Compound; Space group; System; Theory; Remark; Result
the reaction RhCp(CO)2* → RhCp(CO)* + CO* on Rh(211) precovered with 7.9 O per nm²; -; 1.78 nm² cell; r2SCAN+rVV10//rev-vdW-DF2; "the same calculation in rev-vdW-DF2 missed its lab check on clean surfaces' barriers; the layer rearranges into a higher form than its reference, and a lower one may exist; an adsorbate's ring lies on the surface, and has nearly left its metal; the barrier may be too high, as the path starts above the reactants' lowest state; the slab's lower magnetic state isn't used"; activation barrier from the adsorbed reactant 0.64 eV
Si-Cl bond cleavage in Si(SiH3)3-Cl (cluster model of halogen-etched Si) by aqueous OH⁻; -; extra explicit waters: 6, etchant: 1 M, mechanism: associative, path: alternative to the lowest found; LC-ωPBE-D3(BJ)/SMD//B3LYP-D4; "this method missed its lab check; rough, as a constrained structure stands in for a saddle"; Gibbs energy barrier at 25 °C (largest rise from the reactants or any minimum reached first) 32.5 kJ/mol
reaction Ti(N(CH3)2)2Cl2* → Ti(CH3NCH2)(N(CH3)2)Cl2* + H* on Al-terminated Al3Ti(110) precovered with 17.1 Al per nm²; -; surface cell area 1.4 nm²; RPBE//rev-vdW-DF2; the reactant is unbound in this method, so this means little; activation barrier from the adsorbed reactant 1.07 eV
CuAu-I ordered InGaAs2; P-4m2, No. 115; point defect Rh_{Ga}, spin-polarized, total moment 1 μB at charge state +1 and 2 μB at charge state 0; HSE06; "the spin is unsure; such energies were too low in their lab check"; "vertical emission energy if radiative (electron capture at charge +1) 0.25 eV; vertical photoionization energy (electron release from charge 0) 0.53 eV; vertical emission energy if radiative (hole capture at charge 0) 0.10 eV; vertical photoionization energy (hole release from charge +1) 0.38 eV"
antiferrodistortive strontium titanate; -; point defect Mn_{Ti}, spin-polarized, total moment 3 μB at charge state 0 and 4 μB at charge state -1; HISS; "depends on the cell's size; may include a distortion of the host itself"; "mass-weighted displacement ΔQ between the charge states (0/-1) 2.65 amu^½ Å; largest displacement of an atom between the charge states (0/-1) 0.24 Å"
Pd2Al3; P-3m1, No. 164; free-standing 0.64 nm diameter [10-10] nanowire, Al9Pd6 per period, 15 atoms in total; r2SCAN; -; "share of the bulk's bonds lost in the ideal cut (bonds of up to 3.08 Å) 35 %; share of undercoordinated atoms in the ideal cut 93 %"
Ru(acac)3(ads) → Ru(CH3C(O)CHC(CH2)O)(acac)2(ads) + H(ads) on Si-precovered Ru(10-15) (5.9 Si/nm²); -; 1.69 nm² cell, acac: acetylacetonate; harmonic transition-state theory on RPBE//rev-vdW-DF2; "may be too fast, as any rise to the separated fragments isn't counted; the reactant is unbound in this method, so this means little"; "log10 of the forward rate constant in s⁻¹ (200 °C) 12.8; log10 of the forward rate constant in s⁻¹ (300 °C) 13.0; log10 of the forward rate constant in s⁻¹ (400 °C) 13.1"
F-covered Si(100)-p(2×1) with all dimers doubly occupied (one F per dimer Si); -; C atom (bonded to H, 2 C and O) of intact adsorbed AlMe2(OiPr), adsorbed at an areal density of 0.85/nm²; r2SCAN ΔSCF on r2SCAN+rVV10 geometries; "its lab check passed, but had no case like this; at best metastable, as a reacted form is lower; less sure, as electrons probably drifted into a level that the hole pulls down"; core-level C 1s binding energy (from the vacuum level of the adsorbate-free surface, calibrated to one measured line) 292.86 eV
magnesium oxide; -; Na_{Mg}-H_{i} complex, charge -1, spin 1/2, about C3v symmetry, nucleus: Na with 1 H at 1.84 Å and 6 O at 2.18 to 2.30 Å, part of the defect, 1.84 Å from the atom with the most spin; PBEsol on HSE06 geometries; this charge is never the stable one; "quadrupole coupling eQVzz/h of ²³Na -0.89 MHz; net spin on the atom (in its Voronoi cell) 0.003 electrons"
tetragonal rutile tin dioxide; -; point defect V_{Sn}, spin-polarized, total moment 2 μB at charge state -2 and 1 μB at charge state -3; DD-r2SCAN; "one charge is never the lowest (negative U); from an extrapolated curve; such barriers missed their lab check, and real ones can be far lower"; classical capture barrier from the configuration-coordinate curves (hole capture at charge -3) 0.74 eV
SiO2 on Si0.75Ge0.25(001) strained to Si; -; "Si vacancy (charge -2; 8.9 Å into the Si0.75Ge0.25 from the interface; nearest its centre are Si at 1.2 Å, Si at 2.1 Å and Si at 2.1 Å) in a stack"; PBEsol on HSE06 geometries; "atoms' shifts narrowly missed their lab check; one small model of the interface; the alloy is an ordered stand-in"; "initial-state Si 2p binding-energy shift caused by the defect (one atom 3.6 Å from the defect's centre, the higher in value of 2 sorts there) -0.32 eV; initial-state Ge 2p binding-energy shift caused by the defect (one atom 3.7 Å from the defect's centre) -0.42 eV; initial-state Si 2p binding-energy shift caused by the defect (one atom 3.7 Å from the defect's centre) -0.29 eV; initial-state Si 2p binding-energy shift caused by the defect (mean over 3 atoms 3.8 Å from the defect's centre) -0.60 eV; initial-state Ge 2p binding-energy shift caused by the defect (one atom 3.8 Å from the defect's centre) -0.59 eV; initial-state Si 2p binding-energy shift caused by the defect (one atom 3.9 Å from the defect's centre) -0.63 eV"
amorphous Ni50Zr50 with one added W atom; -; seeded in the largest open-volume sites and relaxed, site-averaged; r2SCAN; "not checked against measurements; a learned potential made the glass"; "solution energy (against bulk W) 1.19 eV; solution energy at the easiest hop's saddle (against bulk W) 2.43 eV"
ZnTe; F-43m; P on Zn's site, charge +1, no free-carrier scattering, 1e20 defects/cm³, 300 K, relaxation-time approximation; r2SCAN + T-matrix and Boltzmann transport; "this method missed its lab check on dopants that give free carriers; the defect's scattering is probably a little low"; "phonon frequency (below which 50% of the heat is carried) 1.5 THz; phonon mean free path (below which 50% of the heat is carried) 69 nm"
oxygen vacancy in amorphous In–Sb–O (In:Sb = 5:1); -; EF = E_CBM, μ = ½E(O2); r2SCAN; "a learned potential made the glass; not checked against measurements; some of its traps are shallow in r2SCAN, and may ionise in a larger cell; at some sites another trap is over 1 eV lower"; standard deviation over sites of the formation energy (charge 0) 0.49 eV
aqueous Si–H bond cleavage in Si(OH)3-H by H2O with the assistance of NH3; -; plus 3 explicit H2O, etchant conc. 1 M, proceeding associatively; ωB97M-V/SMD//B3LYP-D4; "this method missed its lab check; the change with temperature is unreliable"; "Gibbs energy barrier at 80 °C (largest rise from the reactants or any minimum reached first) 87.8 kJ/mol; log10 of the Eyring rate per bond in s⁻¹ (80 °C, 1 mol/L of etchant) -0.1"
the aqueous oxidation of the Si-Si bond of SiH(OSiH3)(SiH3)-SiH3 (a cluster model of silicon's native oxide) by H2O2 with NH3; -; 3 further explicit waters, etchant at 1 mol/L, its parts already together, multistep oxidation; ωB97M-V/SMD//B3LYP-D4; "this method missed its lab check; the change with temperature is unreliable"; "Gibbs energy barrier at 80 °C (largest rise from the reactants or any minimum reached first) 59.5 kJ/mol; log10 of the Eyring rate per bond in s⁻¹ (80 °C, 1 mol/L of preassociated etchant) 4.1"